Computed values

We ran DFT (r2SCAN) on the (101) surface of Gd2OSe2 [Pnma] (ending in Se (out of GdSe2) over GdSe (out of GdSe2) and GdSe) and found that its magnetization integrated within the sphere around each topmost Gd atom is 6.82 μB. We ran DFT (r2SCAN) on the (11-20) surface of CaSiTeO6 [P312] (ending in O over O and O) and found that its vertical relaxation of surface oxygen (negative towards the centre of the slab) is 0.08 Å. We ran DFT (r2SCAN) on a dilute Sn solute in Ti3AlC [Pm-3m] (remark: it replaces Al) and found that its heat of solution ΔH_sol at the solubility limit is 0.20 eV, its volume change is 3.0 Å³ per solute atom and its binding energy Eb of the most strongly bound adjacent solute–vacancy pair is 0.30 eV. When a vanadium substitutional on Ga in cubic GaIn3P4 [#215] is calculated with r2SCAN with HSE06 band edges, the number of singly occupied orbitals in the +1 charge state is 1, the number of singly occupied orbitals in the 0 charge state is 2 and the number of singly occupied orbitals in the -1 charge state is 3. We ran r2SCAN with HSE06 band edges on a P(Si) center in tetragonal Ga3Cu3SiSe8 [#81] (in the growth limit that most favours this defect) and found that its midgap formation energy is 0.80 eV. When a v(Mg) center in tetragonal ZnCd2MgTe4 [#82] is calculated with r2SCAN+rVV10 with HSE06 band edges (remark: further charges may be stable), the number of singly occupied orbitals in the 0 charge state is 0.00, the number of singly occupied orbitals in the -1 charge state is 1 and the number of singly occupied orbitals in the -2 charge state is 0.00. We ran r2SCAN+rVV10 with HSE06 band edges on a v(I) center in triclinic TaI2Cl3 [#2] (2i site at (0.5, 0.61, 0.35), in equilibrium with the host's decomposition products) (remark: further charges may be stable) and found that its E_f(q = +1, EF = E_VBM) is -0.38 eV, its E_f(q = 0, EF = E_VBM) is 0.83 eV and its E_f(q = -1, EF = E_VBM) is 3.33 eV. When a tetragonal Bi2Mn2Ba(103) slab [#139] (terminated by Mn over Bi, from the bulk band edges) is calculated with r2SCAN+rVV10, the electron affinity is 3.39 eV. We ran hybrid DFT (HSE06) on the (110) surface of LaB3O6 [C2/c] (ending in O over O and B, from the bulk band edges) and found that its ionization potential is 8.53 eV. When the (102) surface of TmBi2O4Br [P4/mmm] (ending in O over O and Bi) is calculated with DFT (r2SCAN) (remark: 4f levels left out), the half the trace of the surface stress tensor (tensile positive) is 1.0 N/m. When a bcc cesium(110) slab (terminated by half a layer of Cs over Cs) is calculated with DFT (r2SCAN), the vertical relaxation of surface cesium (negative towards the centre of the slab) is -0.11 Å. When a C(Sb) center in half-Heusler RuNbSb [#216] is calculated with r2SCAN with HSE06 band edges, the number of singly occupied orbitals in the +1 charge state is 0.00, the number of singly occupied orbitals in the 0 charge state is 1 and the number of singly occupied orbitals in the -1 charge state is 0.00. We ran r2SCAN+rVV10 on the (011) surface of K2PtTe2 [Immm] (ending in K over Te) and found that its specific surface energy is 0.29 J/m². When an Y(Zn) center in tetragonal ZnYAsO [#129] is calculated with r2SCAN with HSE06 band edges, the number of singly occupied orbitals in the +1 charge state is 0.00, the number of singly occupied orbitals in the -1 charge state is 0.00, the number of singly occupied orbitals in the -2 charge state is 1 and the number of singly occupied orbitals in the -3 charge state is 0.00. We ran DFT (r2SCAN) on the (100) surface of Ni2Ge [Pnma] (ending in Ni over Ni and Ge) and found that its vertical relaxation of surface nickel (negative towards the centre of the slab) is -0.28 Å. We ran hybrid DFT (HSE06) on a Bi(i) center in orthorhombic Bi2Sr2O7 [#74] and found that its E(+5/+4) - E_VBM is 0.89 eV and its E_CBM - E(+5/+4) is 0.78 eV. We ran DFT (r2SCAN) on an orthorhombic InCuSeS(101) slab [#24] (terminated by Cu over Se and, on the other side, terminated by S over In) and found that its average surface formation energy is 0.47 J/m² and its tensile surface stress averaged over both faces and all in-plane directions is 0.1 N/m. We ran hybrid DFT (HSE06) on P on Si's site next to a vacancy of Hf in HfSiO4 [I41/amd] (remark: P_Si–v_Hf(-5) may not be converged; P_Si–v_Hf can rearrange into a lower defect; v_Hf(-4) may not be converged) and found that its complex binding energy for (P(Si)–v(Hf))^-5 from P(Si)^-1 + v(Hf)^-4 (positive = bound) is 0.07 eV. We ran DFT (r2SCAN) on an orthorhombic CuGd2RbS4(001) slab [#63] (terminated by S over Gd, from the bulk band edges) and found that its ionization potential is 5.11 eV. When a hexagonal Ru6Li2NaO12(11-20) slab [#174] (terminated by NaLi (out of NaLi2) over O and, on the other side, terminated by Li (out of NaLi2) over O) is calculated with DFT (r2SCAN), the average surface formation energy is 1.40 J/m² and the tensile surface stress averaged over both faces and all in-plane directions is -0.3 N/m. When an orthorhombic Ga2Co3Mn(001) slab [#65] (terminated by half a layer of Co over MnGa2) is calculated with DFT (r2SCAN), the specific surface energy is 2.18 J/m². When an orthorhombic Mn2GeS4(010) slab [#62] (terminated by half a layer of Mn over S, from the bulk band edges) is calculated with hybrid DFT (HSE06), the electron affinity is 3.47 eV. When Mn on Sr's site in Sr3P6O6N8 [P-3] (site 2d at 1/3 2/3 0.12) is calculated with r2SCAN with HSE06 band edges (remark: further charges may be stable), the number of singly occupied orbitals in the 0 charge state is 5, the number of singly occupied orbitals in the -2 charge state is 5 and the number of singly occupied orbitals in the -3 charge state is 2. When the (100) surface plane of tetragonal PZT 75/25 (Pb4Zr3TiO12) [#107] (terminated by half a layer of Pb4O4 over Zr3TiO8) is calculated with DFT (r2SCAN), the specific surface energy is 0.88 J/m². When a P(Se) center in orthorhombic Ga5P3Se3 [#25] (Wyckoff site 2h, x = 0.5, y = 0.34, z = 0.73, growth conditions giving the lowest defect formation energy) is calculated with r2SCAN with HSE06 band edges (remark: further charges may be stable), the midgap formation energy is 0.45 eV. We ran DFT (r2SCAN) on a triclinic BiYCaSrO6(100) slab [#2] (terminated by O over O and O, from the bulk band edges) and found that its electron affinity is 3.39 eV. We ran r2SCAN+rVV10 on a random alloy of PbS0.244Se0.756 [#225] and found that its ΔEf is -0.67 eV per atom. We ran r2SCAN with HSE06 band edges on a N(Se) center in cubic Zn4Se3S [#215] and found that its E(0/-1) - E_VBM is 0.12 eV and its E_CBM - E(0/-1) is 2.46 eV. We ran DFT (r2SCAN) on a dilute Si solute in cubic tantalum carbide (remark: it replaces Ta) and found that its heat of solution ΔH_sol at the solubility limit is 2.56 eV and its volume change is -4.1 Å³ per solute atom. When a Nb(Sn) center in rhombohedral Nb4SnBa6O18 [#166] is calculated with r2SCAN with HSE06 band edges (remark: further charges may be stable), the luminescence band width at 300 K for capture of a hole by the defect with charge 0 is 0.53 eV. We ran r2SCAN+rVV10 on a triclinic C7H7NO5U(001) slab [#2] (terminated by 2 H over H) and found that its vertical relaxation of surface hydrogen (negative towards the centre of the slab) is -0.04 Å. We ran DFT (r2SCAN) on a neutral v(Co) center in monoclinic Co2NbB [#14] (Wyckoff position 4e at (0.28, 0.56, 0.85), Co-rich limit) and found that its formation energy without structural relaxation is 2.22 eV and its total magnetic moment change ΔM is 0.8 μB.